Within r²SCAN-D4/SMD//B3LYP-D4, the oxidation of the Ge–Si bond in the SiGe cluster model GeH2(SiH3)-SiH3 by H2O2 in aqueous solution (4 extra explicit H2O, [etchant] = 1 M, multistep oxidation pathway) (remark: this method missed its lab check) is found to have a ΔG of the reactant complex vs. separated reactants (25 °C) of 27.3 kJ mol⁻¹, a free energy of the intermediate before bond cleavage with respect to the isolated reactants at 25 °C of 87.8 kJ mol⁻¹, a Gibbs energy of the second transition state relative to the separated reactants (Ge-O forms, Ge-Si breaks, O-O breaks and H transfer, 25 °C) of 85.6 kJ/mol and a Gibbs free energy change from the separated reactants to the product complex at 25 °C of -387.6 kJ mol⁻¹.
the aqueous cleavage of the Si-H bond of Si(SiH3)(SnH3)(OH)-H (a cluster model of SiGeSn) by F⁻ (3 further explicit waters, etchant at 1 mol/L, associative path) was studied in r²SCAN-D4/SMD//B3LYP-D4 (remark: this method missed its lab check), where its ΔG of the reactant complex vs. separated reactants (25 °C) equals 12.8 kJ mol⁻¹, its Gibbs free energy of the intermediate (adduct) relative to the separated reactants at 25 °C equals 26.4 kJ mol⁻¹, its ΔG‡ of TS2 measured from the separated reactants at 25 °C (Si–H scission and 3 H transfers) equals 63.9 kJ mol⁻¹ and its Gibbs free energy change from the separated reactants to the product complex at 25 °C equals -50.1 kJ mol⁻¹.
Within ωB97M-V/C-PCM//B3LYP-D4, the aqueous cleavage of the Si-N bond of Si(NH2)(OH)2-N(SiH3)2 (a cluster model of silicon nitride) by H2PO4⁻ (3 further explicit waters, etchant at 1 mol/L, associative path) (remark: this method missed its lab check) is found to have a ΔG of the reactant complex vs. separated reactants (25 °C) of 10.4 kJ mol⁻¹, a Gibbs free energy change at 25 °C from the separated reactants to transition state 1 (Si-O bond-forming step) of 35.9 kJ mol⁻¹, a G(first intermediate, adduct) − G(separated reactants) at 25 °C of -10.7 kJ mol⁻¹, a G_rel of the 2nd TS (H transfer, 25 °C, reference: reactants at infinite separation) of 25.4 kJ mol⁻¹, a relative Gibbs energy of the adduct INT2 (25 °C, separated reactants as zero) of 28.1 kJ mol⁻¹ and a TS3 free energy vs. free reactants (Si-N bond rupture, 25 °C) of 32.1 kJ mol⁻¹.
Within r²SCAN-D4/SMD//B3LYP-D4, the aqueous cleavage of the Si-N bond of SiF3-N(CH3)2 (a cluster model of SiCN) by H3PO4 (3 further explicit waters, etchant at 1 mol/L, associative path) (remark: this method missed its lab check) is found to have a ΔG of the reactant complex vs. separated reactants (25 °C) of 21.4 kJ mol⁻¹, a Gibbs free energy of the first transition state (Si-O bond formation and 4 H transfers) relative to the separated reactants at 25 °C of 20.4 kJ mol⁻¹, a G(first intermediate, adduct) − G(separated reactants) at 25 °C of -58.8 kJ mol⁻¹, a G(TS2) − ΣG(isolated reactants) for the Si–O bond-forming step at 25 °C of -30.0 kJ mol⁻¹, a relative Gibbs energy of the adduct INT2 (25 °C, separated reactants as zero) of -68.7 kJ mol⁻¹ and a Gibbs energy ΔG at 25 °C of the third intermediate (an adduct) referenced to infinitely separated reactants of -66.4 kJ mol⁻¹.
Within ωB97M-V/SMD//B3LYP-D4, Si-C bond breaking by aqueous F⁻/NH4⁺ etchant in the Si(OSiH3)(OH)2-CH3 cluster model of low-k carbon-doped oxide (3 extra explicit H2O, [preassociated etchant] = 1 M, associative mechanism) (remark: this method missed its lab check) is found to have a ΔG of the reactant complex vs. separated reactants (25 °C) of 19.4 kJ mol⁻¹, a Gibbs free energy change at 25 °C from the separated reactants to transition state 1 (Si-F bond-forming step) of 52.9 kJ mol⁻¹, a Gibbs free energy of the intermediate (adduct) relative to the separated reactants at 25 °C of 39.4 kJ mol⁻¹, a G_rel(TS2) at 25 °C (Si–C bond rupture and H transfer, separated reactants = 0) of 164.4 kJ mol⁻¹ and a Gibbs free energy change from the separated reactants to the product complex at 25 °C of -66.8 kJ mol⁻¹.
Within ωB97M-V/C-PCM//B3LYP-D4, the aqueous oxidation of the Si-Si bond of Si(OH)3-SiH2F (a cluster model of silicon) by HO2⁻ (3 further explicit waters, etchant at 1 mol/L, multistep oxidation) (remark: this method missed its lab check) is found to have a ΔG of the reactant complex vs. separated reactants (25 °C) of -21.9 kJ mol⁻¹, an activation free energy ΔG‡ from the isolated reactants to TS1 at 25 °C (H transfer with formation of the Si-O bond) of -15.2 kJ mol⁻¹, a free energy of the intermediate before bond cleavage with respect to the isolated reactants at 25 °C of -50.9 kJ mol⁻¹, a TS2 free energy at 25 °C referenced to infinitely separated reactants (Si-O bond making, Si-Si and O-O bond breaking, 3 H transfers) of -16.8 kJ mol⁻¹ and a Gibbs free energy change from the separated reactants to the product complex at 25 °C of -625.8 kJ mol⁻¹.
Within LC-ωPBE-D3(BJ)/SMD//B3LYP-D4, the aqueous cleavage of the Hf-O bond of HfF3-OHf(OH)3 (a cluster model of HfO2) by HCl (3 further explicit waters, etchant at 1 mol/L, its parts already together, a path on which the metal first binds the new group) (remark: this method missed its lab check; includes the metal's uptake of water; the metal may hold too few waters; forms with a further bridge, which can be much lower, were left out) is found to have a ΔG of the reactant complex vs. separated reactants (25 °C) of -129.2 kJ mol⁻¹, a Gibbs free energy change at 25 °C from the separated reactants to transition state 1 (Hf-Cl bond-forming step) of -94.6 kJ mol⁻¹, a G(intermediate) − G(separated reactants) at 25 °C (bond intact, new non-aqua ligand on the metal) of -154.5 kJ mol⁻¹, a Gibbs energy at 25 °C of the second transition state, where the hafnium–oxygen bond breaks, referenced to infinitely separated reactants of -88.1 kJ mol⁻¹ and a Gibbs free energy change from the separated reactants to the product complex at 25 °C of -111.4 kJ mol⁻¹.
Within ωB97M-V/C-PCM//B3LYP-D4, the aqueous cleavage of the Si-Si bond of SiF2-Si on an edge of a ten-atom cage cut from silicon and capped with H, as on a (100) face (a cluster model of silicon) by acid hydrolysis with H3O⁺ (explicit solvation by 3 further H2O, 1 mol dm⁻³ etchant, by an associative mechanism) (remark: this method missed its lab check; probably too high, as the hydronium must stay beside the bond) is found to have a ΔG of the reactant complex vs. separated reactants (25 °C) of 46.6 kJ mol⁻¹, a G(first intermediate, adduct) − G(separated reactants) at 25 °C of 81.2 kJ mol⁻¹, a relative Gibbs energy of the adduct INT2 (25 °C, separated reactants as zero) of 113.7 kJ mol⁻¹, a G(Int3) − G(separated reactants) at 25 °C (Int3: bond cleaved, new group on the centre) of 150.2 kJ mol⁻¹ and a Gibbs free energy change from the separated reactants to the product complex at 25 °C of -38.1 kJ mol⁻¹.
aqueous-phase B–O bond scission by H2O in the B(OH)2–OSi(OH)3 cluster model of borosilicate glass (associative pathway in pure water, 4 extra explicit H2O) was studied in PBE0-D3(BJ)/SMD//B3LYP-D4 (remark: this method missed its lab check), where its ΔG of the reactant complex vs. separated reactants (25 °C) equals 4.4 kJ mol⁻¹, its Gibbs free energy change at 25 °C from the separated reactants to transition state 1 (B-O bond-forming step) equals 37.3 kJ mol⁻¹, its G(first intermediate, adduct) − G(separated reactants) at 25 °C equals 26.3 kJ mol⁻¹, its relative Gibbs energy of the adduct INT2 (25 °C, separated reactants as zero) equals 43.5 kJ mol⁻¹, its Gibbs energy ΔG at 25 °C of the third TS referenced to the separated reactants (B–O bond rupture accompanied by 2 hydrogen transfers) equals 49.5 kJ mol⁻¹ and its Gibbs free energy change from the separated reactants to the product complex at 25 °C equals 8.2 kJ mol⁻¹.
the aqueous cleavage of the In-O bond of InCl2(H2O)-OIn(OH)2(H2O) (a cluster model of In2O3) by F⁻ (3 further explicit waters, etchant at 1 mol/L, a path on which the metal first binds the new group) was studied in PBE0-D3(BJ)/SMD//B3LYP-D4 (remark: this method missed its lab check; includes the metal's uptake of water; the metal may hold too few waters; forms with a further bridge, which can be much lower, were left out), where its ΔG of the reactant complex vs. separated reactants (25 °C) equals -30.5 kJ mol⁻¹, its Gibbs free energy change at 25 °C from the separated reactants to transition state 1 (In-F bond-forming step) equals -0.1 kJ mol⁻¹, its G(intermediate) − G(separated reactants) at 25 °C (bond intact, new non-aqua ligand on the metal) equals -37.9 kJ mol⁻¹, its Gibbs energy at 25 °C of the second transition state, where the indium–oxygen bond breaks, referenced to infinitely separated reactants equals -1.0 kJ mol⁻¹ and its Gibbs free energy change from the separated reactants to the product complex at 25 °C equals -8.4 kJ mol⁻¹.
the aqueous-phase reaction of OH⁻/N(CH3)4⁺ with the low-k OSG model cluster Si(OSiH3)2(OH)–CH3 that breaks the Si–C bond (3 extra explicit H2O, [preassociated etchant] = 1 M, associative mechanism) was studied in PBE0-D3(BJ)/SMD//B3LYP-D4 (remark: this method missed its lab check), where its ΔG of the reactant complex vs. separated reactants (25 °C) equals -19.3 kJ mol⁻¹, its Gibbs free energy change at 25 °C from the separated reactants to transition state 1 (Si-O bond-forming step) equals 55.2 kJ mol⁻¹, its Gibbs free energy of the intermediate (adduct) relative to the separated reactants at 25 °C equals 30.4 kJ mol⁻¹, its G_rel(TS2) at 25 °C (Si–C bond rupture and H transfer, separated reactants = 0) equals 127.5 kJ mol⁻¹ and its Gibbs free energy change from the separated reactants to the product complex at 25 °C equals -96.3 kJ mol⁻¹.
Within ωB97M-V/SMD//B3LYP-D4, the aqueous cleavage of the Si-H bond of SiH(SiH3)2-H (a cluster model of silicon) by HF (no further explicit waters, etchant at 1 mol/L, direct path with no adduct) (remark: this method missed its lab check) is found to have a ΔG of the reactant complex vs. separated reactants (25 °C) of 19.8 kJ mol⁻¹, a Gibbs energy of activation Δ‡G from separated reactants (silicon–fluorine bond formation, silicon–hydrogen bond cleavage and hydrogen transfer, T = 25 °C) of 169.2 kJ mol⁻¹ and a Gibbs free energy change from the separated reactants to the product complex at 25 °C of -61.2 kJ mol⁻¹.
Within ωB97M-V/SMD//B3LYP-D4, HF/H3PO4 attack on the Si–O bond of Si(NH2)(OH)2–OSiH3 (SiON cluster model) in water (3 extra explicit H2O, [preassociated etchant] = 1 M, associative mechanism) (remark: this method missed its lab check) is found to have a ΔG of the reactant complex vs. separated reactants (25 °C) of -2.0 kJ mol⁻¹, a Gibbs free energy change at 25 °C from the separated reactants to transition state 1 (Si-F bond-forming step) of 19.9 kJ mol⁻¹, a Gibbs free energy of the intermediate (adduct) relative to the separated reactants at 25 °C of -29.7 kJ mol⁻¹, a Gibbs free energy of TS2 (Si–O bond cleavage with 2 H transfers) relative to the separated reactants at 25 °C of 17.2 kJ mol⁻¹ and a Gibbs free energy change from the separated reactants to the product complex at 25 °C of 13.3 kJ mol⁻¹.
Within LC-ωPBE-D3(BJ)/SMD//B3LYP-D4, the aqueous cleavage of the Ti-N bond of Ti(NH2)3-NHTi(NH2)3 (a cluster model of a nitrogen-rich nitride of Ti) by HCl (3 further explicit waters, etchant at 1 mol/L, its parts already together, direct path with no adduct) (remark: this method missed its lab check; includes the metal's uptake of water; the metal may hold too few waters; forms with a further bridge, which can be much lower, were left out) is found to have a ΔG of the reactant complex vs. separated reactants (25 °C) of -471.1 kJ mol⁻¹, an activation free energy ΔG‡ for breaking the Ti-N bond at 25 °C (referenced to infinitely separated reactants) of -397.1 kJ mol⁻¹ and a Gibbs free energy change from the separated reactants to the product complex at 25 °C of -448.0 kJ mol⁻¹.
Within PBE0-D3(BJ)/SMD//B3LYP-D4, the aqueous cleavage of the Si-N bond of Si(OH)3-N(SiH3)2 (a cluster model of silicon nitride) by water (helped by acetic acid) (3 further explicit waters, etchant at 1 mol/L, associative path) (remark: this method missed its lab check) is found to have a ΔG of the reactant complex vs. separated reactants (25 °C) of 5.7 kJ mol⁻¹, a Gibbs free energy change at 25 °C from the separated reactants to transition state 1 (Si-O bond-forming step) of 78.8 kJ mol⁻¹, a Gibbs free energy of the intermediate (adduct) relative to the separated reactants at 25 °C of 53.0 kJ mol⁻¹ and a Gibbs free energy change from the separated reactants to the product complex at 25 °C of -14.6 kJ mol⁻¹.
the reaction in water in which H2O2 oxidizes the Si–H bond of Si(SiH3)3–H (a molecular model of silicon) (one-step oxidation at an etchant concentration of 1 mol/L, without further explicit waters) was studied in LC-ωPBE-D3(BJ)/SMD//B3LYP-D4 (remark: this method missed its lab check), where its ΔG of the reactant complex vs. separated reactants (25 °C) equals 25.4 kJ mol⁻¹ and its Gibbs free energy change from the separated reactants to the product complex at 25 °C equals -385.9 kJ mol⁻¹.